DFT results

reconstructed amorphous Al2O3 with F, one impact of a neutral 35 eV Ar atom, incident normally, aim point 0.1 Å from the uppermost atom, F, path passing F 1.3 Å above the top at 0.07 Å and Al at the top at 0.98 Å, slab at 0 K, depth is distance below the host's highest atom, negative above it; r2SCAN molecular dynamics (remark: one trajectory, not a mean; a learned potential made the glass); instantaneous penetration depth of the projectile at 51.5 fs -1.30 Å; instantaneous penetration depth of the projectile at 75.9 fs -0.69 Å; instantaneous penetration depth of the projectile at 149.3 fs -0.12 Å; instantaneous penetration depth of the projectile at 175.1 fs -0.72 Å; instantaneous penetration depth of the projectile at 199.8 fs -1.33 Å; instantaneous penetration depth of the projectile at 251.7 fs -2.60 Å
amorphous SiO2 with 4.1 Si-CH3 per nm², one impact of a neutral 25 eV Xe atom, incident along the normal, aimed at a point 0.1 Å from the highest Si atom, on a line that passes 1.28 Å from H 1.7 Å above the top and 1.40 Å from C 0.8 Å above the top, slab at 0 K, depths below the host's highest atom, negative above it; r2SCAN molecular dynamics (remark: one trajectory, not a mean; a learned potential made the glass); instantaneous penetration depth of the projectile at 64.3 fs -1.29 Å; instantaneous penetration depth of the projectile at 74.8 fs -0.98 Å; instantaneous penetration depth of the projectile at 155.8 fs -0.52 Å; instantaneous penetration depth of the projectile at 236.5 fs -0.96 Å; instantaneous penetration depth of the projectile at 357.6 fs -2.36 Å; instantaneous penetration depth of the projectile at 438.6 fs -3.40 Å
rearranged form of amorphous Si3N4 with F and NH, one impact of a neutral 50 eV Ar atom, incident at 30° from the normal, on a line that passes 0.63 Å from N 1.0 Å below the top and 1.27 Å from H 0.8 Å below the top, slab at 0 K, depths below the host's highest atom, negative above it; r2SCAN molecular dynamics (remark: the slab is thin for this impact; one trajectory, not a mean; a learned potential made the glass); instantaneous penetration depth of the projectile at 0.8 fs -3.24 Å; instantaneous penetration depth of the projectile at 5 fs -2.68 Å; instantaneous penetration depth of the projectile at 9.2 fs -2.12 Å; instantaneous penetration depth of the projectile at 13.4 fs -1.56 Å; instantaneous penetration depth of the projectile at 17.7 fs -1.01 Å; instantaneous penetration depth of the projectile at 22.2 fs -0.48 Å
initially bare W(110), after adding 14.2 O per nm², one impact of a neutral 15 eV Ar atom, incident along the normal, aimed at a point 0.1 Å from the middle of the widest gap between the top atoms, on a line that passes 1.47 Å from O 1.2 Å above the top and 1.59 Å from O 1.2 Å above the top, slab at 0 K, depths below the host's highest atom, negative above it; r2SCAN molecular dynamics (remark: one trajectory, not a mean); instantaneous penetration depth of the projectile at 1.3 fs -4.18 Å; instantaneous penetration depth of the projectile at 8.9 fs -3.53 Å; instantaneous penetration depth of the projectile at 16.6 fs -2.90 Å; instantaneous penetration depth of the projectile at 26.3 fs -2.20 Å; instantaneous penetration depth of the projectile at 45.3 fs -1.64 Å; instantaneous penetration depth of the projectile at 47.5 fs -1.65 Å
initially bare TiN(100), after adding 8.4 Cl per nm², one impact of a neutral 25 eV Ar atom, incident normally, aim point 0.1 Å from the uppermost atom, Cl, path passing Cl 2.2 Å above the top at 0.10 Å and Ti at the top at 0.10 Å, slab at 0 K, depth is distance below the host's highest atom, negative above it; r2SCAN molecular dynamics (remark: one trajectory, not a mean); instantaneous penetration depth of the projectile at 62.6 fs -3.74 Å; instantaneous penetration depth of the projectile at 85.7 fs -4.29 Å; instantaneous penetration depth of the projectile at 108.1 fs -4.85 Å; instantaneous penetration depth of the projectile at 129.8 fs -5.40 Å
Br-terminated Si(100)-(2×1) (one Br per dimer atom), one impact of a neutral 25 eV Ne atom, impinging along the normal, aimed 0.1 Å from the highest Si, with the line 0.77 Å from an Br atom 2.1 Å over the top and 0.10 Å from an Si atom in the top level, surface at 0 K, depths below the host's highest atom (above it negative); r2SCAN molecular dynamics (remark: one trajectory, not a mean); instantaneous penetration depth of the projectile at 0.8 fs -5.37 Å; instantaneous penetration depth of the projectile at 5 fs -4.72 Å; instantaneous penetration depth of the projectile at 9.3 fs -4.07 Å; instantaneous penetration depth of the projectile at 13.8 fs -3.43 Å; instantaneous penetration depth of the projectile at 17.3 fs -3.09 Å; instantaneous penetration depth of the projectile at 21.1 fs -2.90 Å